First-principles data

r²SCAN+rVV10 predicts that Hf$_{0.5}$Zr$_{0.5}$O$_2$ in the tetragonal P42/nmc phase with 6.25% magnesium and 12.5% niobium substitution on the cation sublattice (relaxed lattice parameters and positions (zero stress), one Hf$_{13}$Zr$_{13}$Nb$_4$Mg$_2$O$_{64}$ SQS, no configurational averaging) (remark: the tetragonal cell is distorted, and is tetragonal only on average) has an effective coordination number of Mg of 5.4, a mean bond length of Mg of 2.094 Å, an effective coordination number of O of 3.1 and a mean bond length of O of 2.109 Å. r²SCAN+rVV10 gives polar orthorhombic HfO$_2$ (space group 29) with cation-site Mg at 6.25% and compensating O vacancies on 3.12% of the O sublattice (ε$_{xx}$ = ε$_{yy}$ = +2% referred to the polar phase's (111) plane, this phase's own lowest-energy orientation, one SQS realization, Hf$_{30}$Mg$_2$O$_{62}$) an effective coordination number of Mg of 4.9, a mean bond length of Mg of 2.060 Å, an effective coordination number of Hf of 6.6, a mean bond length of Hf of 2.134 Å, an effective coordination number of O of 3.4 and a mean bond length of O of 2.132 Å.